When H_i near the SiO2/Si(001) interface in model 2 (Δz = 0.1 Å into Si from interface 1, 2 Si bonded in the +1 state, 1 Si in the -1 state) is calculated with DFT (r2SCAN) (remark: one site in one model; shallow levels aren't counted; includes a wider rearrangement of the stack; its rebonding leaves an atom further out short of a bond; its depth differs with its charge), the most stable defect charge state with the Fermi energy at the top of the silicon valence band is 1 e and the equilibrium charge state at EF = EC in Si is -1 e. When a silicon monovacancy near the interface of Al2O3 with the (001) face of silicon (3.0 Å into the Si from interface 2, the lower (001) face of Si against Al2O3, at a site bonded to 4 Si) is calculated with hybrid DFT (HSE06) (remark: one site in one model; shallow levels aren't counted; a nearby site is lower; a lower state of another sort isn't counted; includes a wider rearrangement of the stack; a broken-symmetry spin state), the most stable defect charge state with the Fermi energy at the top of the silicon valence band is 1 e and the equilibrium charge state at EF = EC in Si is -2 e. When interstitial H near the interfaces of the ZrO2/SiO2/Si(001) structure (1.0 Å into amorphous ZrO2 from interface 3 (the second SiO2/ZrO2 interface), bonded to 1 O at charge +1 and to 2 Zr at charge -1) is calculated with hybrid DFT (HSE06) (remark: one site in one model; shallow levels aren't counted; its depth differs with its charge), the most stable defect charge state with the Fermi energy at the top of the silicon valence band is 1 e and the equilibrium charge state at EF = EC in Si is -1 e. We ran hybrid DFT (HSE06) on V_O near the interfaces of a HfO2/SiO2 bilayer on Si(001) (a-HfO2, 0.9 Å from interface 3 = 2nd SiO2/HfO2 interface, 2×Hf, 1×Si bonded) (remark: one site in one model; shallow levels aren't counted; includes a wider rearrangement of the stack; its rebonding leaves an atom further out short of a bond; a lower structure may be missing) and found that its most stable defect charge state with the Fermi energy at the top of the silicon valence band is 2 e and its equilibrium charge state at EF = EC in Si is 0.00 e. When Ti on Si's site near the interface of Si4O5N2 on Si(001) (3.1 Å into the Si from interface 1) is calculated with HISS (remark: one site in one model; shallow levels aren't counted), the most stable defect charge state with the Fermi energy at the top of the silicon valence band is 0.00 e and the equilibrium charge state at EF = EC in Si is -1 e.